First-principles data

| Formula | Case | Method | Remark | Minimum O–Zn bond length [Å] | Longest O–Zn bond [Å] |
|---|---|---|---|---|---|
| wurtzite ZnO(10-10) fluorinated to 11.9 F/nm² | surface O atom (bonded to 4 Zn; 1.6 Å below the adsorbate-free surface's top heavy atom) beside reacted HCl (split into Cl (on Zn) and H (on O)), surface coverage 0.75 nm⁻² | r2SCAN+rVV10 | the surface is metastable, as it has a lower form; other products may be lower | 1.88 | 2.14 |